Computed values

compound  case  method  bond length d_N–H in the product for the bond formed in the reaction [Å]
β-Si3N4(0001) at surface densities of 6.0 F nm⁻² and 6.0 NH nm⁻²  etch step (*N)SiF3 + H(g) → *NH + SiF3(g) (H• breaking the last Si-N back bond, from the N side; once the site has reacted with 2 HF), periodic slab with a lateral area of 1.50 nm²  r²SCAN+rVV10  1.01